transition-state theory on rev-vdW-DF2//r2SCAN+rVV10 gives the reaction Ti(NMe2)4 → Ti(NMe2)3* + NMe2* (Ti(NMe2)4 = tetrakis(dimethylamido)titanium) at a full inhibitor layer of acetylacetone (enol) (bound by Hacac → C5H7O2* + ½ H2; 2.5 per nm²), less one molecule per cell, on clean Ru(0001) surface (1.57 nm² cell, gas at 10 Pa) (remark: not checked against measurements; from a constrained structure, not a true saddle; the inhibitors move aside, over an unknown barrier; with estimated vibrations) a base-10 logarithm of the unimolecular rate constant from the adsorbed state in s⁻¹ at 250 °C of -9.9.